DFT (LDA) predicts that CdZnPb2Sb4 [I-4] has a ΔHf of 0.06 eV/atom.

hybrid DFT (HSE06) gives Zr3Ti3Ga2P [P-62m] a DOS near EF (about ±0.2 eV) of 0.440 states/eV per atom.